PBEsol on HSE06 geometries gives a pair made of an O vacancy and Nb substituting for Hf in m-HfO$_{2}$ (charge -2, spin 1/2, on the O site with 4 Hf at a mean 2.20 Å, about C1 symmetry, nucleus: Nb with 6 O at 2.08 to 2.36 Å, part of the defect and with the most spin) (remark: transition-metal guests' couplings missed their lab check; much of the isotropic part may be the PAW potential's error; the PAW potential put a test molecule's isotropic part far off; the orbital term is left out, and may be large) a ⁹³Nb isotropic hyperfine coupling constant of -88.7 MHz.